DFT results

crystal, symmetry, case, method, result
NaLi2AlF6, R-3, -, DFT (PBEsol), lowest q = 0 optical phonon frequency ν_opt (minus sign if imaginary) 125.2 1/cm; mean clamped-ion dielectric constant 1.951; isotropically averaged refractive index n(λ → ∞) 1.397; double refraction (ne − no) 0.008
CuAlTe2, I-42d, "-2.4% biaxial strain in the (001) plane, other dimensions held", DFT (r2SCAN), lowest q = 0 optical phonon frequency ν_opt (minus sign if imaginary) 57.61 1/cm
ordered Sr₀.₂₅Ca₀.₇₅Ge, No. 8, "uniaxial ε_[100] = +2%, ε⊥ = 0", DFT (r2SCAN), lowest q = 0 optical phonon frequency ν_opt (minus sign if imaginary) 79.38 1/cm
Sn₂OFBr, No. 67, -, SevenNet-l3i5 (machine-learned potential), lowest q = 0 optical phonon frequency ν_opt (minus sign if imaginary) -31.82 1/cm
AlB₂N₃, No. 119, biaxially strained by +1% in the (001) plane, DFT (PBEsol), lowest q = 0 optical phonon frequency ν_opt (minus sign if imaginary) 332.8 1/cm; orientation-averaged phonon thermal conductivity at 300 K 169.2 W/(m K); phonon thermal conductivity perpendicular to the c-axis at 300 K 195.6 W/(m K); isotropic average of the lattice thermal conductivity tensor at 300 K in the absence of isotopic disorder 180.7 W/(m K)
PtTeSe₄, No. 12, -, r²SCAN+rVV10, lowest q = 0 optical phonon frequency ν_opt (minus sign if imaginary) 71.93 1/cm
ScAuTe2, R-3m, -, DFT (r2SCAN), lowest q = 0 optical phonon frequency ν_opt (minus sign if imaginary) 46.00 1/cm
MgPb₃Se₃Te, No. 160, -, DFT (r2SCAN), lowest q = 0 optical phonon frequency ν_opt (minus sign if imaginary) 34.88 1/cm
HfTa₂Mo, No. 123, -, DFT (PBEsol), lowest q = 0 optical phonon frequency ν_opt (minus sign if imaginary) 79.46 1/cm; phonon-limited in-plane resistivity ρab at 300 K 22.32 μΩ-cm; phonon-limited resistivity along the c axis at 300 K 35.58 μΩ-cm; λe-ph 0.973; electronic MFP λe (T = 300 K) 2.831 nm
γ-CuTi-type TiAg, -, -, HISS, lowest q = 0 optical phonon frequency ν_opt (minus sign if imaginary) 90.70 1/cm
CaMgLa2, Pmm2, -, PET-OMat-S (machine-learned potential), lowest q = 0 optical phonon frequency ν_opt (minus sign if imaginary) 48.12 1/cm
Gd3As2Bi, P-3m1, -, MACE-MPA-0 (machine-learned potential), lowest q = 0 optical phonon frequency ν_opt (minus sign if imaginary) 69.63 1/cm